Calculated properties

According to MACE-MPA-0 (machine-learned potential), Ga-site In in Al2GaScO6 (R3) (substituted fraction x = 1/4) has a substitution energy of 1.03 eV.
According to PBE, Zr-site Ta (site 1 of 2) in WZr4C5 (R-3m) (substituted fraction x = 1/16) has a substitution energy of 0.40 eV.